Calculated properties

Cs2Cu2CrTe4 (space group C2/m) | r²SCAN+rVV10 | ⟨V_Bader⟩(Cs): 36.6 Å^3 | ⟨V_Bader⟩(Cu): 15.0 Å^3 | ⟨V_Bader⟩(Cr): 12.6 Å^3 | ⟨V_Bader⟩(Te): 37.8 Å^3
C14H10F2N2O2 (space group P21/c) | r²SCAN+rVV10 | ⟨V_Bader⟩(C): 9.9 Å^3 | ⟨V_Bader⟩(H): 5.5 Å^3 | ⟨V_Bader⟩(O): 16.9 Å^3 | ⟨V_Bader⟩(N): 11.7 Å^3 | ⟨V_Bader⟩(F): 15.6 Å^3
PaPuCl5 (space group P21/m) | r²SCAN+rVV10 | ⟨V_Bader⟩(Pa): 22.5 Å^3 | ⟨V_Bader⟩(Pu): 21.0 Å^3 | ⟨V_Bader⟩(Cl): 27.3 Å^3
La8CoIrPt2 (space group P2/m) | DFT-r2SCAN | ⟨V_Bader⟩(La): 30.0 Å^3 | ⟨V_Bader⟩(Co): 30.0 Å^3 | ⟨V_Bader⟩(Ir): 39.6 Å^3 | ⟨V_Bader⟩(Pt): 40.2 Å^3
antifluorite K2ReCl6 (space group Fm-3m) | r²SCAN+rVV10 | ⟨V_Bader⟩(K): 21.4 Å^3 | ⟨V_Bader⟩(Re): 13.1 Å^3 | ⟨V_Bader⟩(Cl): 29.0 Å^3
Ni6PdAl (space group P4/mmm) | DFT-r2SCAN | ⟨V_Bader⟩(Ni): 11.9 Å^3 | ⟨V_Bader⟩(Pd): 14.5 Å^3 | ⟨V_Bader⟩(Al): 5.0 Å^3
Sc2Zn2Al (space group Immm) | DFT-r2SCAN | ⟨V_Bader⟩(Sc): 13.0 Å^3 | ⟨V_Bader⟩(Zn): 24.7 Å^3 | ⟨V_Bader⟩(Al): 17.3 Å^3
Ba4CaCu2Fe4F28 (space group C2) | r²SCAN+U | ⟨V_Bader⟩(Ba): 23.8 Å^3 | ⟨V_Bader⟩(Ca): 11.3 Å^3 | ⟨V_Bader⟩(Cu): 7.4 Å^3 | ⟨V_Bader⟩(Fe): 7.2 Å^3 | ⟨V_Bader⟩(F): 13.9 Å^3
TlNpTiCl6 (space group P-31c) | r²SCAN+U | ⟨V_Bader⟩(Tl): 34.2 Å^3 | ⟨V_Bader⟩(Np): 21.4 Å^3 | ⟨V_Bader⟩(Ti): 12.2 Å^3 | ⟨V_Bader⟩(Cl): 34.2 Å^3
HgZr4(PO4)6 (space group R-3) | DFT-r2SCAN | ⟨V_Bader⟩(Hg): 21.2 Å^3 | ⟨V_Bader⟩(Zr): 10.1 Å^3 | ⟨V_Bader⟩(P): 2.8 Å^3 | ⟨V_Bader⟩(O): 16.8 Å^3
KIrF6 (space group R-3) | DFT-r2SCAN | ⟨V_Bader⟩(K): 19.3 Å^3 | ⟨V_Bader⟩(Ir): 10.7 Å^3 | ⟨V_Bader⟩(F): 14.4 Å^3
K3TlMn2Cl9 (space group P-3m1) | r²SCAN+U+rVV10 | ⟨V_Bader⟩(K): 24.1 Å^3 | ⟨V_Bader⟩(Tl): 22.6 Å^3 | ⟨V_Bader⟩(Mn): 10.6 Å^3 | ⟨V_Bader⟩(Cl): 32.3 Å^3
Rb2Ag(SCN)3 (space group P21/c) | DFT-r2SCAN | ⟨V_Bader⟩(Rb): 28.9 Å^3 | ⟨V_Bader⟩(Ag): 23.4 Å^3 | ⟨V_Bader⟩(C): 11.7 Å^3 | ⟨V_Bader⟩(N): 22.6 Å^3 | ⟨V_Bader⟩(S): 30.2 Å^3
Ba5RhBr5 (space group C2/m) | r²SCAN+rVV10 | ⟨V_Bader⟩(Ba): 30.7 Å^3 | ⟨V_Bader⟩(Rh): 48.2 Å^3 | ⟨V_Bader⟩(Br): 44.2 Å^3
Y8MgS4 (space group I4/m) | r²SCAN+rVV10 | ⟨V_Bader⟩(Y): 23.7 Å^3 | ⟨V_Bader⟩(Mg): 38.1 Å^3 | ⟨V_Bader⟩(S): 26.3 Å^3
C8H12Cl4N4Sn (space group P21/c) | r²SCAN+rVV10 | ⟨V_Bader⟩(Sn): 13.7 Å^3 | ⟨V_Bader⟩(C): 9.8 Å^3 | ⟨V_Bader⟩(N): 13.3 Å^3 | ⟨V_Bader⟩(H): 5.7 Å^3 | ⟨V_Bader⟩(Cl): 29.6 Å^3
NbCo3Ga2 (space group P4/mmm) | DFT-r2SCAN | ⟨V_Bader⟩(Nb): 13.9 Å^3 | ⟨V_Bader⟩(Co): 12.8 Å^3 | ⟨V_Bader⟩(Ga): 11.9 Å^3
Pd6SiSb2 (space group P-62m) | DFT-r2SCAN | ⟨V_Bader⟩(Pd): 16.8 Å^3 | ⟨V_Bader⟩(Si): 10.2 Å^3 | ⟨V_Bader⟩(Sb): 18.6 Å^3
Dy2Mo3Si4 (space group P21/c) | DFT-r2SCAN | ⟨V_Bader⟩(Dy): 15.3 Å^3 | ⟨V_Bader⟩(Mo): 16.7 Å^3 | ⟨V_Bader⟩(Si): 17.4 Å^3
Sr3Ag3In8 (space group Immm) | DFT-r2SCAN | ⟨V_Bader⟩(Sr): 20.4 Å^3 | ⟨V_Bader⟩(Ag): 23.7 Å^3 | ⟨V_Bader⟩(In): 28.7 Å^3
Rb3Sb2OCl10 (space group I4/mmm) | r²SCAN+rVV10 | ⟨V_Bader⟩(Rb): 27.2 Å^3 | ⟨V_Bader⟩(Sb): 12.9 Å^3 | ⟨V_Bader⟩(O): 17.2 Å^3 | ⟨V_Bader⟩(Cl): 31.3 Å^3
CrP4O12 (space group P-1) | r²SCAN+U | ⟨V_Bader⟩(Cr): 7.2 Å^3 | ⟨V_Bader⟩(P): 2.9 Å^3 | ⟨V_Bader⟩(O): 16.0 Å^3
C5H11NO (space group P21/c) | r²SCAN+rVV10 | ⟨V_Bader⟩(C): 8.0 Å^3 | ⟨V_Bader⟩(H): 6.2 Å^3 | ⟨V_Bader⟩(O): 16.2 Å^3 | ⟨V_Bader⟩(N): 17.1 Å^3
Sr2Mg2Pd (space group C2/c) | DFT-r2SCAN | ⟨V_Bader⟩(Sr): 24.5 Å^3 | ⟨V_Bader⟩(Mg): 24.7 Å^3 | ⟨V_Bader⟩(Pd): 52.4 Å^3